Computed values

Crystal & Symmetry & Case & Method & Result \\
\hline
Sr2HfS4 & Pbam & holes & r2SCAN+SOC & thermopower at 600 K for a doping level of 1e+18 cm⁻³ 586 μV K⁻¹; thermopower at 600 K for a doping level of 1e+19 cm⁻³ 390 μV K⁻¹; thermopower at 600 K for a doping level of 1e+20 cm⁻³ 209 μV K⁻¹; thermopower at 600 K for a doping level of 1e+21 cm⁻³ 82 μV K⁻¹ \\
cubic SrSi₂ & - & - & r²SCAN & average on-site force constant of Sr 61 N/m; average on-site force constant of Si 132 N/m \\